Computed values

We ran DFT-HSE06 on MgAs2P2 [P21/c, No. 14] and found that its ΔEf is -0.31 eV atom⁻¹.

We ran DFT-r2SCAN on Ga2B2AsSb3 [R3m, No. 160] and found that its lowest zone-centre optic mode frequency (negative when imaginary) is 47.46 1/cm.

We ran DFT (LDA) on RbAsCl3F [P1, No. 1] and found that its electron band mass is 1.77 m₀.

We ran DFT-r2SCAN on CsRbMg2Sb2 [P4mm] and found that its directionally averaged hole effective mass (harmonic mean) is 0.524 m₀.

When Ba2PtGa [R3m, No. 160] is calculated with DFT-HSE06, the electronic density of states near the Fermi level (within about 0.2 eV) is 0.926 states/eV per atom.

When CdSn2Se2Te [P3m1, No. 156] ((0001) biaxial strain, ε = -1.5%) is calculated with DFT-r2SCAN (remark: without LO-TO splitting), the highest-frequency Γ mode without LO–TO splitting is 153 1/cm.

We ran PET-OMat-S (machine-learned potential) on IrRuCu2Al4 [P3m1] and found that its compression modulus is 143 GPa.

When Y2TeSeF2 [C2/m] is calculated with r2SCAN+D3(BJ)-ATM, the directionally averaged hole effective mass (harmonic mean) is 0.366 m₀, the maximum phonon frequency at Γ (simulation cell) is 439.8 1/cm and the ΔE_mix vs. R-3m YSeF and R-3m YTeF is 9.374 meV/atom.